[B3LYP-D4/C-PCM with 12 explicit outer waters] monoanion [As(C3H3O4)2(OH)4]⁻ in water solution, octahedral, singlet, ligand bound by 2 carboxyl O, protonated at carboxyl O ×2; ligand, in any protonation state: malonate: mean length of the As–O bonds to the ligand's carboxyl donors = 1.982 angstrom, mean As–OH bond distance = 1.804 angstrom, no. of H-bonds donated to outer H₂O = 3, number of hydrogen bonds donated to the solute by outer-shell water molecules = 10